DFT results

r²SCAN on r²SCAN+rVV10 geometries gives a C atom (in C5MoO5; bonded to O and Mo) of reacted Mo(CO)6 (split into C5MoO5 (on Pd) and CO (on Pd)) on clean Pd(111) surface (areal coverage of 0.95 per square nanometer) (remark: other products may be lower; a charge-transfer final state, so the main line may lie higher) a final-state Bader charge of C, including the core-hole charge of 0.31 e and an adsorbate Bader electron gain in the core-hole state (overstates charge transfer) of 0.94. r²SCAN molecular dynamics gives one impact of a neutral 50 eV Ar atom on Mo(110), with half a layer of O in threefold hollows (2×1) (incident along the normal, aimed at a point 0.1 Å from the highest Mo atom, on a line that passes 1.77 Å from O 1.1 Å above the top and 1.78 Å from O 1.1 Å above the top, slab at 0 K, depths below the host's highest atom, negative above it) (remark: one trajectory, not a mean) a projectile depth position (t = 27.6 fs) of -1.36 Å, a projectile depth position (t = 35.9 fs) of -1.84 Å, a projectile depth position (t = 43.8 fs) of -2.34 Å, a projectile depth position (t = 51.6 fs) of -2.84 Å, a projectile depth position (t = 67.3 fs) of -3.85 Å and a projectile depth position (t = 75.1 fs) of -4.35 Å. DFT (PBEsol) predicts that Ti_3 on hydroxylated m-HfO2(-111) (2.3 terminal and 2.3 bridging OH groups per nm²) (lowest-energy isomer located, incl. any surface reaction) (remark: the same calculation in r2SCAN+rVV10 missed its lab check; it reacts with the surface, and a lower structure may well be missing) has an E/atom above the bulk metal of 0.86 eV and a per-atom atomisation energy of the adsorbed cluster into gas-phase atoms, leaving the clean slab of 4.96 eV. r²SCAN+rVV10 gives the etch step *OH + *OH → *O + H2O(g) (H2O forming from OH and a neighbouring OH; once the site has reacted with 2 HCl) on clean amorphous Al2O3 surface (r(O–H) 0.97 Å, r(O–Al) 1.85, 1.88 and 2.40 Å in the initial state, scission of the 0.97 Å bond, 1.11 nm² cell) (remark: one patch of a glass that a learned potential made; the initial surface may have a lower form) a calculated thin-slab energy gap before the reaction step, taking surface states into account of 4.49 eV. DFT (PBEsol) gives the band of the O-H stretch of weakly hydrogen-bonded OH bonded to Hf and Si (one mode per cell) at the reacting site after the step O-H* + O-Hf(OH)3* → (O)2Hf(OH)2* + H2O (earlier: HfCl4 binds at O-H and loses Cl as HCl, then H2O replaces the grafted group's Cl with OH, releasing HCl (three times)) on amorphous SiO2 with 4.1 OH per nm² (1.5 nm² cell) (remark: not checked against measurements; one small patch, and a learned potential made the glass; the product may have lower forms; rough, from few k-points) an in-plane infrared intensity I_x + I_y per cell of 340 km/mol. RPBE//rev-vdW-DF2 predicts that the SiH3SiHSiH3 adsorbate on a C54-type TiSi2(111) slab with Si termination and 3.7 preadsorbed N(CH3)2 per nm² (slab area 1.36 × 10⁻¹⁴ cm² per cell) (remark: the same calculation in rev-vdW-DF2 missed its lab check on clean surfaces; the surface itself rearranges; the layer rearranges into a higher form than its reference, and a lower one may exist) has an E_form using SiH4 gas and H2 gas as references of 1.84 eV and a ΔE_ads relative to the clean surface (positive = weaker adsorption) of 1.58 eV. rev-vdW-DF2 predicts that SiH3 adsorbed on Ru/Si-terminated CsCl-type RuSi(110) precovered with 2.1 tmm per nm² (0.97 nm² cell, tmm: trimethylenemethane) (remark: this method missed its lab check on clean surfaces) has an E_form using SiH4 gas and H2 gas as references of -1.48 eV and a ΔE_ads relative to the clean surface (positive = weaker adsorption) of -0.14 eV. rev-vdW-DF2 predicts that NH3 on CH2CHCH2-precovered Ir(111) (2.9 CH2CHCH2/nm²) (slab area 1.03 × 10⁻¹⁴ cm² per cell) (remark: this method missed its lab check on clean surfaces) has an energy of adsorption (negative = exothermic) of -0.80 eV and a ΔE_ads relative to the clean surface (positive = weaker adsorption) of 0.51 eV. DFT (r2SCAN) gives carborundum (SiC) (space group P63mc, no. 186) (hexagonal wurtzite, shear plane (0001), shear direction [1-100], cell otherwise free to deform) a shear stress based on instantaneous area at a shear strain γ of 21% of 29.7 GPa, a shear stress based on instantaneous area at a shear strain γ of 24.5% of 32.8 GPa, a shear stress based on instantaneous area at a shear strain γ of 28% of 35.3 GPa, a shear stress based on instantaneous area at a shear strain γ of 31.5% of 36.7 GPa, a shear stress based on instantaneous area at a shear strain γ of 33.2% of 36.6 GPa and a shear stress based on instantaneous area at a shear strain γ of 35% of 33.9 GPa. PBE0-D3(BJ) on r²SCAN+rVV10 geometries gives the reaction Si-O + H2 → Si-H + H-O of one molecule with one Si-O bond in amorphous Hf2Si2O5N2 (at one 1.63 Å bond picked as typical, with the attacked Si bonded to 1 O and 3 N, and the leaving O to 2 Si at an angle of 132° to the bond) (remark: a learned potential made the glass; the highest of 2 saddles; the attacked bond doesn't fully break; a higher saddle may lie on the way; the search may have missed a lower form) a calculated zone-center band gap of the transition-state supercell of 4.73 eV. r²SCAN+rVV10 predicts that Mg-doped wurtzite ZnS with Mg on 50% of cation sites (stress-free, Zn24Mg24S48 SQS supercell, one configuration) has a mean Born effective charge of Zn, ⊥ c of 1.91 e, a mean c-axis Born effective charge of Zn of 1.98 e, a mean Born effective charge of Mg, ⊥ c of 1.92 e, a mean c-axis Born effective charge of Mg of 2.00 e, a mean Born effective charge of S, ⊥ c of -1.91 e and a mean c-axis Born effective charge of S of -1.99 e. r²SCAN+rVV10 gives the reaction Ga-O + HCl → Ga-Cl + H-O of one molecule with one Ga-O bond in amorphous InGaZnO4 (at one 1.91 Å bond picked for a low transition state and for a low product, with the attacked Ga bonded to 5 O, and the leaving O to 3 Ga at angles of 125° and 131° to the bond) (remark: a learned potential made the glass; other bonds change too; the molecule falls apart with no barrier; includes a lasting rearrangement of the glass) a ZPVE contribution to the reaction energy ΔE_r (w.r.t. the gas-phase reactant and guest-free glass) of 0.15 eV.